First-principles data

Q: What does r²SCAN give for Ag2TeO4 (space group Fddd)?
A: The average Ag Bader charge is 0.73 e, the average Te Bader charge is 3.07 e and the average O Bader charge is -1.13 e.

Q: What does r²SCAN give for Pt6La2Sb (space group C2/m)?
A: The average La Bader charge is 1.67 e, the average Pt Bader charge is -0.65 e and the average Sb Bader charge is 0.57 e.